{"compound": "Pt2Si", "space_group": "I4/mmm", "system": "(100) surface, 9.8 Å film", "method": "DFT-PBE", "remark": "doubtful: it includes the strain energy of another functional's geometry", "surface energy γ [J m-2]": 1.59}
{"compound": "SiGe7", "space_group": "P3m1", "method": "vdW-DF-cx", "calculated energy gap between occupied and unoccupied states [eV]": 0.107}
{"compound": "monoclinic ZrO2", "system": "(001) facet, d_slab = 10.6 Å", "method": "HSEsol", "remark": "doubtful: the cells may differ in a second way, such as a distortion that only some of them made, so their differences needn't come from the stated change", "calculated E_gap [eV]": 5.42, "experiment": "bulk ZrO2 (monoclinic, P21/c): band gap 5.83 eV (direct)"}
{"compound": "MoSeTe", "space_group": "Pmn21", "system": "nanosheet, 1L", "method": "DFT (LDA)", "work function φ [eV]": 4.63}